DFT results

an Y/InAlAs₂(110) stack was studied in r2SCAN, where its interface energy equals -2.82 J/m².

Within r2SCAN+rVV10, Pnma Ni2Si(001) on R-3c InF3(10-14) is found to have a shortest distance across of 1.61 Å and an interface dipole of -2.71 eV.

Within r2SCAN+rVV10 with HSE06 band edges, cubic GaAs(110) covered by cubic V₃Si(110) (remark: this method failed a lab check: a barrier's change between two metals on one substrate) is found to have an electron barrier of 0.770 eV and a hole barrier of 0.536 eV.

Within r2SCAN+rVV10 with HSE06 band edges, a cubic CaS(100)/hexagonal SrIn₂P₂(101̄2) junction is found to have a valence offset (film less substrate) of -2.63 eV and a conduction offset (film less substrate) of -0.242 eV.